Calculated properties

Ir(111) with adsorbed IrF5 | r²SCAN+rVV10//rev-vdW-DF2 (remark: the same calculation in rev-vdW-DF2 missed its lab check on binding energies) | harmonic Gibbs free energy of adsorption at 10 Pa and 200 °C -2.85 eV | harmonic Gibbs free energy of adsorption at 10 Pa and 300 °C -2.56 eV | harmonic Gibbs free energy of adsorption at 10 Pa and 400 °C -2.27 eV
BaRu3Sn6 in Cmcm, r2SCAN-relaxed structure, c < a < b | r²SCAN + spin-orbit coupling | product of bulk resistivity and electron mean free path for current along a, with constant mean free path 39.0 ×10⁻¹⁶ Ω m² | ρλ along the b axis at constant λ 384 ×10⁻¹⁶ Ω m² | resistivity–mean free path product for transport along c, constant-λ approximation 19.4 ×10⁻¹⁶ Ω m² | product of bulk resistivity and electron mean free path ρ0λ (constant λ, conductivity averaged over directions) 37.6 ×10⁻¹⁶ Ω m²
La-doped antipolar orthorhombic Pbca Hf0.5Zr0.5O2 with 12.5% La on the cation sites and 3.12% charge-compensating O vacancies on the O sites, cell and ions relaxed to zero stress, single Hf14Zr14La4O62 SQS cell | r²SCAN (remark: not checked against measurements) | E − E_Pca2_1 1.1 meV per formula unit
gaseous WF2(NH2), name: amidodifluorotungsten | PBE0-D3(BJ)//ωB97X-D3(BJ) (remark: a ground state's spin is unsure) | ΔE_elec (quartet − doublet) -0.15 eV
the reaction MoCp(CO)2(NO)* + O* → MoCp(CO)(NO)* + CO2* on Mo(111) | optB88-vdW//rev-vdW-DF2 (remark: this method puts whole depositions too far uphill) | energy change of the surface reaction, each species adsorbed on its own 0.26 eV
WOCl4 (tungsten oxytetrachloride) in I4 | r²SCAN+rVV10//rev-vdW-DF2 (remark: not checked against measurements; has imaginary modes) | ΔEf (from solid W and O₂ gas and Cl₂ gas) -1.44 eV/atom
w-AlN with 25% Sc on the cation sublattice, ordered as complete columns parallel to c, mechanically free, Al36Sc12N48 cell, homogeneous polarity inversion along the layered hexagonal pathway | DFT-LDA (remark: not checked against measurements) | polarization switching barrier 94.9 meV per formula unit | energy difference between the reversed and initial states at fixed dopant positions 0.0 meV per formula unit
thermal ALD of ruthenium by successive exposures of Ru(0001) to Ru(acac)2(CO)2, O2 and NH3, doses: 10 Pa for 2 s then 100 Pa for 10 s then 100 Pa for 10 s, with 5 s purges, acac: acetylacetonate | a mean-field microkinetic model on optB88-vdW//rev-vdW-DF2 (worse than guessing on published processes) (remark: this model missed its lab check; the model has no sink for the precursor's carbon, so any that stays limits growth; self-limited growth) | net growth per cycle of ruthenium at a deposition temperature of 200 °C 1.9 atoms/nm² | net growth per cycle of ruthenium at a deposition temperature of 300 °C 2.4 atoms/nm² | net growth per cycle of ruthenium at a deposition temperature of 400 °C 2.9 atoms/nm²
Co (0001), bare, reaction Ru(EtCp)2 → C14H17Ru* + H* (by C-H scission; Ru(EtCp)2 = bis(ethylcyclopentadienyl)ruthenium) at a full inhibitor layer of acetylacetone (enol) (bound by Hacac → C5H7O2* + ½ H2; 2.7 per nm²), less one molecule per cell,, 1.47 nm² surface unit cell | r²SCAN+rVV10 (remark: an unconfirmed saddle; the inhibitors move aside, over an unknown barrier) | partial charge of the reacting Co atom at the transition state from Bader analysis 0.00 e | partial charge of the reacting C atom at the transition state from Bader analysis -0.31 e | partial charge of the reacting H atom at the transition state from Bader analysis -0.03 e
W2N (ditungsten nitride) in I4_1/amd, random substitution of nitrogen by chlorine, 19% of N sites, equivalent to 6.2 per 100 total lattice sites, no thermal vibrations, isotropic average | r²SCAN + Kubo-Greenwood on PBEsol geometries (remark: not checked against measurements; the lattice partly rebuilt itself on relaxing; a cell changed shape, which a film might not allow; not fully relaxed) | residual electrical resistivity 150 μΩ·cm | residual resistivity per unit defect concentration 24 μΩ cm per % of sites
bimolecular gas-phase exchange MoOCl4 + Zn(C2H5)2 → MoO(C2H5)Cl3 + Zn(C2H5)Cl | transition-state theory with Eckart tunneling on PBE0-D3(BJ)//ωB97X-D3(BJ) (ωB97X-V for some structures) (remark: not checked against measurements; overstated, as the saddle lies below the reactants) | log₁₀ of the rate coefficient in cm³ molecule⁻¹ s⁻¹ at 100 °C in the high-pressure limit -12.5 | log₁₀ of the rate coefficient in cm³ molecule⁻¹ s⁻¹ at 200 °C in the high-pressure limit -13.1 | log₁₀ of the rate coefficient in cm³ molecule⁻¹ s⁻¹ at 300 °C in the high-pressure limit -13.5 | log₁₀ of the rate coefficient in cm³ molecule⁻¹ s⁻¹ at 400 °C in the high-pressure limit -13.7
glassy InGaZnO4, Zn atom (bonded to 4 O; 2.64 Å from the defect) at an O vacancy (charge +2; the missing O was bonded to 1 Ga and 2 Zn; nearest metals Zn at 2.6 Å, Zn at 2.8 Å, Zn at 2.9 Å, Ga at 2.9 Å and Ga at 3.5 Å) | LAK on r²SCAN geometries (remark: such values missed their lab check; a learned potential made the glass) | ⁶⁷Zn quadrupole coupling constant (C_Q) 31.9 MHz
Al3Ni in Pnma, vacancy-mediated Al self-diffusion jump, 2.78 Å hop from Al Wyckoff site 4c to Al Wyckoff site 8d, fractional displacement (0.16, 0.19, 0.45) | LAK + a wind-force scattering model (remark: the same calculation in r2SCAN missed its lab check; its sign is often wrong in transition metals) | electron-wind coefficient K = Z*_wind ρ for current along the jump (negative for a push along the electron flow) -152 μΩ·cm
bare (100)-oriented silicon surface with asymmetric dimers in a primitive (2×2) pattern, surface Si atom (bonded to 3 Si, and to Pt of the adsorbate; 0.2 Å below the adsorbate-free surface's top heavy atom) beside intact adsorbed Pt(MeCp)Me3, coverage = 0.85/nm2 | r²SCAN on r²SCAN+rVV10 geometries (remark: partly dissociated, with a bond stretched by over 18%; at best metastable, as a reacted form is lower) | ground-state partial charge on Si from Bader analysis 0.40 e | QTAIM charge of Si in the presence of the core hole, including the hole's charge -1.09 e
one Co atom on free-standing pristine monolayer GaSe | r²SCAN+rVV10 (remark: not checked against measurements) | through-sheet diffusion barrier from the deepest site 1.68 eV
boron-doped amorphous silica (4 B per 15 Si, Si30B8O72 supercell), one Ar atom, most favorable site in one cell, center to nearest glass atom 3.39 Å before insertion, shortest contact after insertion 3.41 Å for Ar–O, no thermal motion | r²SCAN+rVV10 (remark: the glass is a bond-switching model) | QTAIM charge of Ar 0.00 e | greatest distance moved by any atom of the glass 0.02 Å | ΔE_strain of the amorphous host 0.00 eV
the gas-phase reaction GeCl3(OMe) → GeCl2(OMe) + Cl | a collision-limit estimate on CCSD(T)//PBE0-D3(BJ) (remark: not checked against measurements) | log10 of the upper-bound first-order rate constant (s⁻¹) in the high-pressure limit at 200 °C -24.6 | log10 of the upper-bound first-order rate constant (s⁻¹) in the high-pressure limit at 300 °C -17.3 | log10 of the upper-bound first-order rate constant (s⁻¹) in the high-pressure limit at 400 °C -12.1
a single Cu adatom on W(110) with Mo in a quarter of its top layer | transition-state theory on PBEsol with r²SCAN+rVV10's prefactor (remark: not checked against measurements; the added element's arrangement is assumed) | k_hop per path along the easiest direction (T = 25 °C) 540000 s⁻¹ | k_hop per path along the easiest direction (T = 100 °C) 1.1e+07 s⁻¹ | k_hop per path along the easiest direction (T = 250 °C) 3.4e+08 s⁻¹ | k_hop per path along the easiest direction (T = 400 °C) 2.3e+09 s⁻¹
germanium-I, substitutional As (AsGe), at the measured lattice, charge +1, atom: Ge with 3 Ge at 2.45 to 2.46 Å and 1 As at 2.49 Å, 2.5 Å from the defect | r²SCAN ΔSCF (remark: such values missed their lab check; one k-point can split like atoms by about 0.3 eV) | Ge 2p core-level shift relative to the perfect crystal 0.55 eV | initial-state term of ΔEB(Ge 2p) (defective minus perfect crystal) 0.53 eV | screening contribution to the Ge 2p binding-energy shift with respect to the pristine crystal 0.02 eV
amorphous In-Ga-Zn oxide (In:Ga:Zn = 10:1:1), Zn atom (bonded to 5 O at 2.01 to 2.18 Å), defect-free, quenched sample 2 | LAK on r²SCAN geometries (remark: such values missed their lab check; a learned potential made the glass) | ⁶⁷Zn quadrupole coupling constant (C_Q) 26.3 MHz
intermediate in the aqueous cleavage of the Si-Si bond of SiH-Si at a corner of a ten-atom cage cut from silicon and capped with H, as on a (111) face (a cluster model of silicon) by HF2⁻, 3 further explicit waters, etchant at 1 mol/L, associative path; at this point: adduct | ωB97M-V/SMD//B3LYP-D4 | Wiberg bond order (WBO) of the silicon–silicon bond to the leaving group 0.96 | IAO atomic charge at the Si centre 0.39 e | IAO atomic charge on the departing Si atom 0.20 e | Wiberg bond order (WBO) of the new silicon–fluorine bond 0.27
bare C54-TiSi2(001), tricarbonyl(trimethylenemethane)ruthenium adsorbed on a full inhibitor layer of (dimethylamino)trimethylsilane (bound by SiMe3(NMe2) → SiC3H9* + C2H6N*; 1.3 per nm²), 1.57 nm² cell | r²SCAN+rVV10 (remark: not checked against measurements; the slab has a lower form) | molecular ΔE_ads (negative for binding) -0.66 eV
hydroxylated α-Al2O3(0001), with 15.3 bridging OH per nm², Si atom (in C4H13N2Si; bonded to H and 2 N, and to O of the surface) of the adsorbed product of the step O-H* + SiH(NMe2)3 → O-SiH(NMe2)2* + HNMe2, coverage 0.73 per nm² | r²SCAN ΔSCF on r²SCAN+rVV10 geometries (remark: not checked against measurements; the product may have lower forms) | core-level Si 2p3/2 binding-energy shift (relative to Si bonded to H and 3 N in gaseous SiH(NMe2)3) -0.40 eV | initial-state part of the Si 2p3/2 shift (relative to Si bonded to H and 3 N in gaseous SiH(NMe2)3) 0.33 eV | final-state (screening) part of the Si 2p3/2 shift (relative to Si bonded to H and 3 N in gaseous SiH(NMe2)3) -0.73 eV
AlH2(N(CH3)2) adsorbed on Al/Ir-terminated IrAl(110) | detailed balance with unit sticking on RPBE//rev-vdW-DF2 (remark: the same calculation in rev-vdW-DF2 missed its lab check on binding energies; a bond is so stretched that an adsorbate may be little more than its pieces) | desorption rate constant at 200 °C, log10(k/s⁻¹) -14.8 | desorption rate constant at 300 °C, log10(k/s⁻¹) -9.4 | desorption rate constant at 400 °C, log10(k/s⁻¹) -5.6
pair of neutral Cs and Pt atoms in vacuum, b = 0 trajectory on the lowest electronic state found, as a function of relative translational energy | scalar-relativistic r²SCAN (remark: not checked against measurements; lacks spin-orbit coupling, which matters here) | classical turning point at 1 eV 1.949 Å | classical turning point at 3 eV 1.875 Å | classical turning point at 10 eV 1.722 Å | classical turning point at 30 eV 1.524 Å | classical turning point at 100 eV 1.268 Å
gas-phase dissociative electron attachment e⁻ + B(OMe)3 → B(OMe)2 + OCH3⁻ | B2GP-PLYP-D3(BJ)//ωB97X-D3(BJ) (remark: not checked against measurements) | thermochemical reaction threshold ΔE(0 K) 4.22 eV
SiBrCH3(a) → SiCH3(a) + Br(a) on the Si-terminated (10-12) face of TaSi2 | harmonic transition-state theory on r²SCAN+rVV10//rev-vdW-DF2 (remark: the same calculation in rev-vdW-DF2 missed its lab check on barriers) | log10 k_fwd (s⁻¹) at 200 °C 10.8 | log10 k_fwd (s⁻¹) at 300 °C 11.1 | log10 k_fwd (s⁻¹) at 400 °C 11.3 | 300 °C reverse rate constant per site at unit coverages, log10(k/s⁻¹) 3.5
gas-phase reaction SiF3(OPh) → SiF3 + OPh | PBE0-D3(BJ) | reactant Si-O distance to the leaving group 1.603 Å | sum of Wiberg-Mayer bond orders to the leaving ligand 0.80 | relaxed force constant of the bond that breaks 538 N/m | net Bader charge on the leaving group in the reactant -0.80 e | electronic dissociation energy to frozen fragments 469 kJ mol⁻¹
gaseous Ir(OMe)3, name: trimethoxoiridium | PBE0-D3(BJ)//ωB97X-D3(BJ) (remark: not checked against measurements) | IE_v 7.88 eV | adiabatic ionization energy 7.62 eV | vertical electron affinity 0.20 eV | adiabatic electron affinity 1.12 eV | vertical detachment energy of the anion 1.98 eV
polar o-phase (Pca21) HfO2 (100) film with 6 layers of metal ions and vacuum on both sides, polar axis along c, 1 O per surface replaced by 2 Cl each, per 25 Å² cell | one-shot HSE06 on r²SCAN+rVV10 orbitals and geometries (remark: this method missed its lab check; the k-mesh can miss a band edge) | average bulk-referenced IP of the two surfaces 9.39 eV
monoclinic-phase HfO2(001) capacitor with Ti3AlC(001) electrodes, Ti atom (bonded to 2 C at 2.02 Å, 1 O at 2.05 Å and 2 Al at 2.83 to 2.91 Å; bonded to the added O; 2.2 Å into the electrode from the electrode's outer plane) at interstitial O (4.1 Å into the electrode from the electrode's outer plane) in a stack | r²SCAN ΔSCF (remark: atoms' shifts narrowly missed their lab check; one small model of the interface; the stack's own moments are left out) | defect-induced shift in the Ti 2p binding energy of the same atom 0.29 eV
oxygen vacancy near the a-Al2O3/a-InGa3Zn2O8 interface, distance to interface 1 = 5.2 Å, in a-Al2O3, Al coordination number 4 | TASK (remark: one site in one model; a lower structure may be missing; the same calculation in HSE06 missed its lab check) | effective U for charge state +1 0.19 eV